Simulation summary

At the G0W0@r2SCAN (with r2SCAN's spin-orbit coupling added) level, orthorhombic K2Nb2MoO6 (potassium niobium molybdenum oxide) (space group No. 38) shows a computed Eg^dir (G0W0+SOC) of 1.94 eV and a smallest vertical gap minus band gap by single-shot GW including spin-orbit effects of 0.02 eV.

According to G0W0@r2SCAN (with r2SCAN's spin-orbit coupling added), monoclinic Li2SnO3 (space group C2/c) has a computed Eg^dir (G0W0+SOC) of 6.16 eV and a smallest vertical gap minus band gap by single-shot GW including spin-orbit effects of 0.12 eV.

At the G0W0@r2SCAN (with r2SCAN's spin-orbit coupling added) level, cubic Cd3BeO4 (cadmium beryllium oxide) (space group No. 218) shows a computed Eg^dir (G0W0+SOC) of 1.54 eV and a smallest vertical gap minus band gap by single-shot GW including spin-orbit effects of 0.02 eV.

According to G0W0@r2SCAN (with r2SCAN's spin-orbit coupling added), InSbO3 (space group Pnma) has a computed Eg^dir (G0W0+SOC) of 3.82 eV and a smallest vertical gap minus band gap by single-shot GW including spin-orbit effects of 0.09 eV.

According to G0W0@r2SCAN (with r2SCAN's spin-orbit coupling added), monoclinic AlLiGeSiN4 (space group No. 7) has a computed Eg^dir (G0W0+SOC) of 6.03 eV and a smallest vertical gap minus band gap by single-shot GW including spin-orbit effects of 0.09 eV.

According to G0W0@r2SCAN (with r2SCAN's spin-orbit coupling added), monoclinic Bi3SbS6 (space group No. 11) has a computed Eg^dir (G0W0+SOC) of 1.37 eV and a smallest vertical gap minus band gap by single-shot GW including spin-orbit effects of 0.21 eV.

According to G0W0@r2SCAN (with r2SCAN's spin-orbit coupling added), orthorhombic antimony(III) oxide (space group No. 56) has a computed Eg^dir (G0W0+SOC) of 3.49 eV and a smallest vertical gap minus band gap by single-shot GW including spin-orbit effects of 0.00 eV.

According to G0W0@r2SCAN (with r2SCAN's spin-orbit coupling added), Ba3AgCdS3F3 (space group Pmmn) has a computed Eg^dir (G0W0+SOC) of 3.01 eV and a smallest vertical gap minus band gap by single-shot GW including spin-orbit effects of 0.00 eV.

According to G0W0@r2SCAN (with r2SCAN's spin-orbit coupling added), orthorhombic HfSnO4 (hafnium tin oxide) (space group No. 18) has a computed Eg^dir (G0W0+SOC) of 5.34 eV and a smallest vertical gap minus band gap by single-shot GW including spin-orbit effects of 0.03 eV.

According to G0W0@r2SCAN (with r2SCAN's spin-orbit coupling added), tetragonal ordered CdGe0.5Si0.5P2 (space group No. 82) has a computed Eg^dir (G0W0+SOC) of 2.20 eV and a smallest vertical gap minus band gap by single-shot GW including spin-orbit effects of 0.05 eV.

At the G0W0@r2SCAN (with r2SCAN's spin-orbit coupling added) level, rhombohedral selenium trioxide (space group No. 167) shows a computed Eg^dir (G0W0+SOC) of 2.35 eV and a smallest vertical gap minus band gap by single-shot GW including spin-orbit effects of 0.00 eV.

At the G0W0@r2SCAN (with r2SCAN's spin-orbit coupling added) level, rhombohedral lead sesquioxide (space group No. 161) shows a computed Eg^dir (G0W0+SOC) of 1.95 eV and a smallest vertical gap minus band gap by single-shot GW including spin-orbit effects of 0.51 eV.

According to G0W0@r2SCAN (with r2SCAN's spin-orbit coupling added), cubic KTl3Cl4 (potassium thallium chloride) (space group No. 229) has a computed Eg^dir (G0W0+SOC) of 3.35 eV and a smallest vertical gap minus band gap by single-shot GW including spin-orbit effects of 0.00 eV.

At the G0W0@r2SCAN (with r2SCAN's spin-orbit coupling added) level, hexagonal KPb4As3O12 (space group No. 173) shows a computed Eg^dir (G0W0+SOC) of 5.36 eV and a smallest vertical gap minus band gap by single-shot GW including spin-orbit effects of 0.14 eV.

According to G0W0@r2SCAN (with r2SCAN's spin-orbit coupling added), monoclinic Mg2Au3TaO6 (magnesium gold tantalum oxide) (space group No. 12) has a computed Eg^dir (G0W0+SOC) of 2.19 eV and a smallest vertical gap minus band gap by single-shot GW including spin-orbit effects of 0.19 eV.

According to G0W0@r2SCAN (with r2SCAN's spin-orbit coupling added), orthorhombic Ga2SeS2 (space group No. 36) has a computed Eg^dir (G0W0+SOC) of 2.41 eV and a smallest vertical gap minus band gap by single-shot GW including spin-orbit effects of 0.04 eV.

At the G0W0@r2SCAN (with r2SCAN's spin-orbit coupling added) level, tetragonal Sr10Sb2Te7 (space group No. 119) shows a computed Eg^dir (G0W0+SOC) of 1.46 eV and a smallest vertical gap minus band gap by single-shot GW including spin-orbit effects of 0.00 eV.

At the G0W0@r2SCAN (with r2SCAN's spin-orbit coupling added) level, tetragonal yttrium oxyfluoride shows a computed Eg^dir (G0W0+SOC) of 7.60 eV and a smallest vertical gap minus band gap by single-shot GW including spin-orbit effects of 0.24 eV.

At the G0W0@r2SCAN (with r2SCAN's spin-orbit coupling added) level, K3Bi3SnS8 (space group R-3m) shows a computed Eg^dir (G0W0+SOC) of 2.69 eV and a smallest vertical gap minus band gap by single-shot GW including spin-orbit effects of 0.54 eV.

At the G0W0@r2SCAN (with r2SCAN's spin-orbit coupling added) level, tetragonal Lu2Zr5O13 (lutetium zirconium oxide) (space group No. 119) shows a computed Eg^dir (G0W0+SOC) of 4.61 eV and a smallest vertical gap minus band gap by single-shot GW including spin-orbit effects of 0.00 eV.

According to G0W0@r2SCAN (with r2SCAN's spin-orbit coupling added), triclinic TaS2Cl2 (space group No. 2) has a computed Eg^dir (G0W0+SOC) of 3.18 eV and a smallest vertical gap minus band gap by single-shot GW including spin-orbit effects of 0.05 eV.

According to G0W0@r2SCAN (with r2SCAN's spin-orbit coupling added), powellite (calcium molybdate) has a computed Eg^dir (G0W0+SOC) of 5.67 eV and a smallest vertical gap minus band gap by single-shot GW including spin-orbit effects of 0.00 eV.

According to G0W0@r2SCAN (with r2SCAN's spin-orbit coupling added), rhombohedral Ca3MgSnTe5 (calcium magnesium tin telluride) (space group No. 160) has a computed Eg^dir (G0W0+SOC) of 1.95 eV and a smallest vertical gap minus band gap by single-shot GW including spin-orbit effects of 0.00 eV.

According to G0W0@r2SCAN (with r2SCAN's spin-orbit coupling added), tetragonal CdAgSr2BaS3F3 (space group No. 115) has a computed Eg^dir (G0W0+SOC) of 2.86 eV and a smallest vertical gap minus band gap by single-shot GW including spin-orbit effects of 0.00 eV.

According to G0W0@r2SCAN (with r2SCAN's spin-orbit coupling added), tetragonal CsAlTe2 (cesium aluminum telluride) (space group No. 122) has a computed Eg^dir (G0W0+SOC) of 3.44 eV and a smallest vertical gap minus band gap by single-shot GW including spin-orbit effects of 0.00 eV.

At the G0W0@r2SCAN (with r2SCAN's spin-orbit coupling added) level, orthorhombic ordered Mg0.5Hg0.5As2 (space group No. 22) shows a computed Eg^dir (G0W0+SOC) of 1.58 eV and a smallest vertical gap minus band gap by single-shot GW including spin-orbit effects of 0.64 eV.

According to G0W0@r2SCAN (with r2SCAN's spin-orbit coupling added), monoclinic BiPb2TlLi8O12 (space group No. 3) has a computed Eg^dir (G0W0+SOC) of 2.58 eV and a smallest vertical gap minus band gap by single-shot GW including spin-orbit effects of 0.17 eV.

According to G0W0@r2SCAN (with r2SCAN's spin-orbit coupling added), eulytine (bismuth orthosilicate) has a computed Eg^dir (G0W0+SOC) of 5.62 eV and a smallest vertical gap minus band gap by single-shot GW including spin-orbit effects of 0.07 eV.

According to G0W0@r2SCAN (with r2SCAN's spin-orbit coupling added), triclinic SnAl3In4Zn2MgSbN12 (space group No. 1) has a computed Eg^dir (G0W0+SOC) of 1.96 eV and a smallest vertical gap minus band gap by single-shot GW including spin-orbit effects of 0.00 eV.

At the G0W0@r2SCAN (with r2SCAN's spin-orbit coupling added) level, rhombohedral MgBiSrSbO6 (space group No. 146) shows a computed Eg^dir (G0W0+SOC) of 4.55 eV and a smallest vertical gap minus band gap by single-shot GW including spin-orbit effects of 0.09 eV.

According to G0W0@r2SCAN (with r2SCAN's spin-orbit coupling added), monoclinic ordered ZnBe4Se3.5S1.5 (space group No. 3) has a computed Eg^dir (G0W0+SOC) of 4.24 eV and a smallest vertical gap minus band gap by single-shot GW including spin-orbit effects of 0.15 eV.

According to G0W0@r2SCAN (with r2SCAN's spin-orbit coupling added), trigonal cadmium hydroxychloride (space group No. 164) has a computed Eg^dir (G0W0+SOC) of 4.42 eV and a smallest vertical gap minus band gap by single-shot GW including spin-orbit effects of 0.00 eV.